Formula & Symmetry & Case & Method & Remark & Result \\
\hline
the gas-phase insertion Si(CH3)3(N(CH3)2) + SiF2 → CH3N(CH3)Si(CH3)2SiF2CH3 & - & - & ωB97X-D3(BJ) & - & ΔS$_{rxn}$ at 298 K and 1 bar -165.3 J/(mol K); ΔZPE of reaction 7.0 kJ mol⁻¹ \\
monoclinic hafnium dioxide & - & substitutional nitrogen on the oxygen site, in its lowest form at each charge & DD-r2SCAN & the supercell may bias an open shell's anisotropy; not checked against measurements & change in formation energy per unit tensile biaxial strain in the (001) plane for charge state +4 with the Fermi level at the valence band maximum -22 meV/%; dE^f/dε under [100] uniaxial tension, charge state +4, E$_{F}$ = E$_{V}$ 17 meV/% \\
amorphous Si3N4 with 4.3 NH2 and 4.3 NH per nm² & - & reaction NH2* + iPrOH → OiPr* + NH3 (iPrOH = isopropanol), 1.16 nm² cell & ωB97M-V//r2SCAN+rVV10 & r2SCAN+rVV10 missed its lab check on barriers; its edge-sharing tetrahedra may be unusually reactive; one patch of a glass that a learned potential made; the slab has a lower form & activation barrier relative to the adsorbed state 1.72 eV; ΔE‡ relative to the separated reactants 0.83 eV \\
gas-phase dissociative ionization e⁻ + Si(NMe2)(OH) → Si(NMe2) + OH⁺ + 2 e⁻ & - & - & r2SCAN-D4//ωB97X-D3(BJ) & not checked against measurements & thermochemical threshold at 0 K 17.96 eV \\
In-Zn-O in the amorphous phase (In:Zn at. ratio 1:1) & - & O atom (bonded to 1 In and 3 Zn; 3.36 Å from the defect) at an O vacancy holding two H (charge +2; as one H on metal and a hydroxyl; the missing O was bonded to 3 In and 1 Zn; nearest metals Zn at 1.9 Å, In at 2.2 Å, In at 2.2 Å, In at 2.7 Å and Zn at 3.3 Å) & LAK on r2SCAN geometries & such values missed their lab check; a learned potential made the glass; the structure isn't a minimum in HSE06 & C_Q (e²qQ/h) of ¹⁷O 2.26 MHz \\
4H-SiC & P63mc & interstitial N next to interstitial O, 4H polytype, charge +1, on the C site with 4 Si at 1.89 Å, atom: Si with 1 N at 1.63 Å, 1 O at 1.73 Å and 2 C at 1.78 Å, 1.6 Å from the defect & PBEsol ΔSCF on r2SCAN geometries & such values missed their lab check; the frozen core may make Si's shifts 10 to 20% too large & Si 2p binding energy shift with respect to the corresponding site in the pristine bulk 0.86 eV; ΔE$_{B}$(Si 2p) relative to the perfect-crystal Si site average 0.88 eV \\
Hf$_{0.5}$Zr$_{0.5}$O$_{2}$:Ga (Pca2₁, 12.5% cation-site substitution, 3.12% of O sites vacant for charge balance) & - & (001) film at 0% biaxial strain, one quasi-random Hf14Zr14Ga4O62 cell & r2SCAN+rVV10 & - & average volume per cation 33.32 Å3; mean displacement of the anions along the polar axis from the cubic fluorite positions 0.195 angstrom; average in-plane normal stress, (σ$_{1}$ + σ$_{2}$)/2, tension positive -0.1 GPa \\
interstitial C at the (211) twin boundary in C11b WSi2 & - & one solute atom per 0.85 nm² & RPBE & not checked against measurements & solute-induced change in the work of separation per solute atom in the Rice-Wang model, solute staying where cleavage leaves it (negative = embrittling) -0.77 eV \\
clean Rh(111) surface & - & adsorbed product of the step OH* → O* + H* (earlier: OH is adsorbed alone), coverage 1.01 per nm² & r2SCAN on r2SCAN+rVV10 geometries & the product may have lower forms & work function after adsorption 5.31 eV \\
Al in place of one Ru atom in the top plane of the Al/Ru-terminated RuAl(110) surface & - & - & RPBE on rescaled rev-vdW-DF2 geometries & the same calculation in rev-vdW-DF2 missed its lab check on pure metals & formation energy of substitutional Al on the Ru site (referenced to the elemental solids) -0.82 eV; segregation energy E$_{seg}$ with respect to the same type of site at a depth of 4.2 Å (negative if this site is favoured) -1.09 eV \\
Si$_{2}$N$_{2}$O (disilicon dinitride oxide) & Cmc2$_{1}$, no. 36 & defect pair of substitutional carbon on the nitrogen site and the oxygen vacancy, charge -1, atom: Si with 1 C at 1.76 Å and 2 N at 1.77 to 1.79 Å, 1.4 Å from the defect & r²SCAN & - & ground-state partial charge on silicon from Bader analysis 2.38 e; shift in the QTAIM atomic charge of Si from its value in the defect-free crystal -0.75 e \\
ZnInGaO$_{4}$ (IGZO) & R3m, no. 160 & substitutional lead on the gallium site & HSE06 & a lower state may be missing; a charge may not be stable; this method missed its lab check on levels & ZPL (h⁺ capture at q = 0) 2.59 eV; Franck–Condon relaxation energy on hole trapping by the 0 charge state 0.92 eV; mean energy of the phonons coupled to hole capture by a centre of charge 0 70 meV; lower limit on the Huang–Rhys factor for hole capture by a center of charge 0 13.2; classical barrier for nonradiative hole capture in charge state 0 0.75 eV; vertical emission energy for radiative hole capture by the 0 state 1.67 eV \\
O vacancy in a sandwich of monoclinic HfO$_{2}$(001) between TiN(111) electrodes & - & 2.1 Å from the electrode's outer plane at interface 1, at a site bonded to 2 Hf + 1 Ti, 6.3×10¹³ per cm² & HSE06 & one site in one model; only its sign was checked against measurements & change in electron barrier height, ΔΦ$_{B}$,n (positive = higher EWF) -0.04 eV \\
α-aluminium oxide & R-3c, no. 167 & substitutional iron on the aluminum site, charge 0, spin 5/2, about C3 symmetry, nucleus: Al with 6 O at 1.85 to 1.97 Å, 2.82 Å from the atom with the most spin, mean of 3 alike & r2SCAN on HSE06 geometries & the isotropic part lacks core polarization & isotropic ²⁷Al HFCC 0.57 MHz; axial hyperfine coupling constant b of ²⁷Al with A∥ = a + 2b 0.84 MHz \\
bare Ru(0001) versus amorphous HfO2 with 6.7 OH per nm² & - & initial uptake of HfI4 after the inhibitor acetylacetone (enol) (100 Pa; a layer with a one-molecule gap in each cell wherever it stays), precursor at 10 Pa & transition-state theory on optB88-vdW//r2SCAN+rVV10 (no better than guessing on published processes) & r2SCAN+rVV10 missed its lab check on sticking probabilities; first steps on ideal surfaces, not a film's selectivity; one patch of a glass that a learned potential made; this approach missed its lab check on selectivity; uptake on HfO2 is rough; uptake on Ru(0001) may be too high & log10 of the relative uptake rate on Ru(0001) versus HfO$_{2}$ at 250 °C 3.6; log10 of the relative uptake rate on Ru(0001) versus HfO$_{2}$ at 350 °C 3.9 \\
non-crystalline In–Ga–Zn oxide with [In]:[Ga]:[Zn] = 3:1:2 & - & In atom (bonded to 5 O at 2.02 to 2.30 Å), defect-free, quenched sample 1 & r2SCAN with semicore states & such values missed their lab check, which had only other elements; a learned potential made the glass & C_Q(¹¹⁵In) -271 MHz \\